First-principles data

Crystal & Space group & Case & Theory & Remark & Result \\
\hline
PbBi2Se4 & R-3m & - & r²SCAN+rVV10 & - & energy liberated on incorporation of O$_2$ 3.39 eV per molecule; gravimetric O$_2$ uptake in the first step 3.4 % \\
monoclinic HgPtSe$_3$ & No. 12 & - & r²SCAN+rVV10 & the crystal is unstable & energy liberated on incorporation of O$_2$ 2.57 eV per molecule \\
As2PoTe2 & C2/m & - & r²SCAN+rVV10 & the crystal is unstable & energy liberated on incorporation of O$_2$ 4.41 eV per molecule \\
orthorhombic AgCdAs & No. 62 & - & r2SCAN & the crystal is unstable & energy liberated on incorporation of O$_2$ 5.01 eV per molecule \\
monoclinic TlCuPSe$_3$ & No. 14 & - & r2SCAN & - & energy liberated on incorporation of O$_2$ 5.62 eV per molecule; gravimetric O$_2$ uptake in the first step 9.0 % \\
monoclinic PtAuSe$_3$ & No. 12 & - & r²SCAN+rVV10 & the crystal is unstable & energy liberated on incorporation of O$_2$ 2.24 eV per molecule \\
rhombohedral CsPt$_2$Se$_3$ & No. 166 & - & r²SCAN+rVV10 & - & energy liberated on incorporation of O$_2$ 2.95 eV per molecule; gravimetric O$_2$ uptake in the first step 4.2 % \\
monoclinic CsAuAsSe$_3$ & No. 12 & - & r²SCAN+rVV10 & the crystal is unstable & energy liberated on incorporation of O$_2$ 4.36 eV per molecule \\
monoclinic zinc phosphorus trisulfide & No. 12 & - & r2SCAN & the crystal is unstable & energy liberated on incorporation of O$_2$ 6.37 eV per molecule \\
bismuthinite (bismuth sulfide) & - & - & r²SCAN+rVV10 & - & energy liberated on incorporation of O$_2$ 3.94 eV per molecule; gravimetric O$_2$ uptake in the first step 28.0 % \\
hafnium indium carbide MAX phase & - & species: O2 & r2SCAN & - & energy liberated on incorporation of O$_2$ 10.46 eV per molecule; gravimetric O$_2$ uptake in the first step 3.3 % \\
tetragonal ErPdPt$_2$ & No. 123 & - & r2SCAN & - & energy liberated on incorporation of O$_2$ 7.94 eV per molecule; gravimetric O$_2$ uptake in the first step 1.2 % \\